Simulation summary

At the DFT-r2SCAN level, Ca2RhAg3 (R-3m) shows a Drude plasma energy ħΩ_p of 4.47 eV, a Fermi-surface rms average of v_F of 6.47 ×10⁵ m/s, a product of electrical resistivity ρ and carrier mean free path λ of 16.6 ×10⁻¹⁶ Ω m², a smallest intraband plasma frequency of 4.39 eV, a highest plasma frequency ω_p in any direction of 4.51 eV and an electrical resistivity times electron mean free path (ρ·λ) for transport along the best axis of 16.6 ×10⁻¹⁶ Ω m².

According to r2SCAN+U, LuMnF7 (P21/m) has an energy above hull (E_hull) of 0.0 meV atom⁻¹ and a D_calc of 5.06 g/cm3.

According to DFT-r2SCAN, Ga7Al5 (C2/m) has a bulk modulus K of 69 GPa.

According to r2SCAN+rVV10, tetragonal BiSn2Ga (P4/mmm) has a V_zz at the Ga nucleus of 0.58 ×10²¹ V/m², an EFG asymmetry (Ga) of 0.00, a Ga NQCC (absolute value) of 2.41 MHz, a Ga NQR frequency ν_NQR (highest line) of 1.20 MHz, a V_zz at the Sn nucleus of 3.10 ×10²¹ V/m² and an EFG asymmetry (Sn) of 0.81.

At the r2SCAN+rVV10 shifted to the HSE06 gap level, orthorhombic ordered HfSe1.5S0.5 (Pmn21) shows a real part of the refractive index for E ∥ a at 589 nm of 4.11, a refractive index along the b axis at 589 nm of 4.09 and an index of refraction for c-polarized light (589 nm) of 2.98.

At the r2SCAN+rVV10 shifted to the HSE06 gap level, K4CePr3S8 (R-3m) shows a refractive index at 589 nm (E ⊥ c) of 2.10 and an index of refraction for c-polarized light (589 nm) of 1.99.

At the DFT-r2SCAN level, orthorhombic Cu2PdNb (Pmmn) shows a Drude plasma energy ħΩ_p of 3.85 eV, a Fermi-surface rms average of v_F of 3.83 ×10⁵ m/s, a product of electrical resistivity ρ and carrier mean free path λ of 13.4 ×10⁻¹⁶ Ω m², a smallest intraband plasma frequency of 2.76 eV, a highest plasma frequency ω_p in any direction of 4.91 eV and an electrical resistivity times electron mean free path (ρ·λ) for transport along the best axis of 8.61 ×10⁻¹⁶ Ω m².

At the r2SCAN shifted to the HSE06 gap level, gamma-CuBr (F-43m) shows a direct absorption coefficient at 589 nm of 0.00 per μm and an ideal PCE at 0.5 μm absorber thickness (direct transitions only) of 18.0 %.

According to r2SCAN+U, tetragonal VAlSbO6 (P42nm) has an average Bader charge of Al of 2.60 e, an average Bader charge of V of 2.27 e, an average Bader charge of Sb of 3.10 e and an average Bader charge of O of -1.33 e.

According to DFT-r2SCAN, orthorhombic CrLa2N4 (Pnma) has an electron effective mass along a of 0.92 m_e, a m_e*[001] of 1.7 m_e and an electron effective mass m_e* along the b direction of 2.1 m_e.

At the DFT-r2SCAN level, rhombohedral Al4AuGdGe2 (R-3m) shows a net magnetization of 0.52 T and a spin polarisation P(E_F) of 6 %.

According to r2SCAN shifted to the HSE06 gap, orthorhombic WPuRbO6 (Imma) has a real part of the refractive index for E ∥ a at 589 nm of 2.22, a refractive index along the b axis at 589 nm of 2.44 and an index of refraction for c-polarized light (589 nm) of 2.29.